First-principles data

r²SCAN+rVV10 run on HIO3 (space group P212121) finished: vibrational Helmholtz free energy at 600 K = 2 meV per atom
r²SCAN+rVV10 run on Ni₂WSe₄ (space group I4̄2m, No. 121) finished: vibrational Helmholtz free energy at 200 K = 2 meV per atom
r2SCAN meta-GGA run on Mg₂Ge₂As₃P (space group C2, No. 5) finished: vibrational Helmholtz free energy at 298 K = -8 meV per atom
r²SCAN+rVV10 run on InSbS (space group Cm, No. 8) finished: vibrational Helmholtz free energy at 200 K = -3 meV per atom
r²SCAN+U run on Cr(SO₄)F (space group C2/c, No. 15) finished: vibrational Helmholtz free energy at 600 K = 0.0 meV per atom
r2SCAN meta-GGA run on strontium copper oxychloride (space group I4/mmm, No. 139) finished: vibrational Helmholtz free energy at 298 K = -3 meV per atom
r²SCAN+rVV10 run on CrW₂Te₂Se₄ (space group Pc, No. 7) finished: vibrational Helmholtz free energy at 200 K = 9 meV per atom
r2SCAN meta-GGA run on ZnInF₆ (space group R3̄, No. 148) finished: vibrational Helmholtz free energy at 298 K = 7 meV per atom
r²SCAN+rVV10 run on copper indium diselenide (space group P3m1, No. 156) finished: vibrational Helmholtz free energy at 200 K = -8 meV per atom
r2SCAN meta-GGA run on Be2Sn2As3P (space group C2) finished: vibrational Helmholtz free energy at 298 K = 6 meV per atom
r²SCAN+U run on Ag₂FeF₅ (space group Immm, No. 71) finished: vibrational Helmholtz free energy at 298 K = -9 meV per atom